First-principles data

Q: What does HSE give for sulfur-site nitrogen (NS) in galena (PbS) in Fm$\bar{3}$m (1 in every 16 substituted) (remark: doubtful: it includes the strain energy of another functional's geometry)?
A: The substitution energy is 4.08 eV.

Task: estimate the GGA-PBEsol result for palladium-site gallium (GaPd) in CsPdCl$_{3}$ in Ibam (1 in every 8 substituted).
Answer: cell spin magnetic moment 0.993 Bohr magnetons and largest on-site spin moment 0.259 Bohr magnetons